DFT results

compound	case	theory	remark	result
a shorted capacitor of tetragonal (P4mm) BaTiO3 (001) between RuO2-ended SrRuO3(001) electrodes	21 cation planes thick, ending in BaO, cubic perovskite SrRuO3 strained to fit the film, abrupt single-domain model	r2SCAN+rVV10	not checked against measurements; a band edge is near the Fermi level in r2SCAN+rVV10, so carriers may spill into the film	normalized out-of-plane polarization P/P$_{bulk}$ in the middle of the film 72 %
gas-phase dissociation SiCl2(OtBu) → SiCl(OtBu) + Cl	-	PBE0-D3(BJ)//ωB97X-D3(BJ)	not checked against measurements	energy required to break the bond at T = 0 K 2.91 eV